Calculated properties

r2SCAN ΔSCF on r2SCAN+rVV10 geometries predicts that a Co atom (bonded to 5 C and Co, and to Al of the surface) of intact adsorbed dicobalt hexacarbonyl tert-butylacetylene on pristine α-Al₂O₃(0001) (adsorbed at an areal density of 0.73/nm²) (remark: not checked against measurements; a bond of the surface opens; less sure for a transition metal in a compound) has an initial-state part of the Co 2p3/2 shift (relative to Co bonded to 5 C and Co in gaseous CCTBA) of 0.92 eV.